- amorphous In-Ga-Zn-O (In:Ga:Zn = 5:1:6), Zn atom (bonded to 4 O at 1.90 to 2.01 Å) (the higher in coupling of 2 such), non-defective cell, melt-quench realization 4: HSE06 on r²SCAN geometries (remark: such values missed their lab check; a learned potential made the glass) quadrupole coupling C_Q of ⁶⁷Zn 15.2 MHz
- InGaZnO₄ in the amorphous phase, Zn atom (bonded to 4 O; to 5 O without the defect; 3.88 Å from the defect) at an O vacancy (charge +2; the missing O was bonded to 1 In, 1 Ga and 1 Zn; nearest metals In at 2.2 Å, Ga at 2.4 Å, Zn at 2.7 Å, Zn at 2.8 Å and In at 3.2 Å): HSE06 on r²SCAN geometries (remark: such values missed their lab check; a learned potential made the glass) quadrupole coupling C_Q of ⁶⁷Zn 31.8 MHz